cubic CaCd₃F₈ (Pm-3m, no. 221)
functional: WC
CaF₂–CdF₂ mixing energy (Fm-3m endmembers as reference): 1.500 meV per atom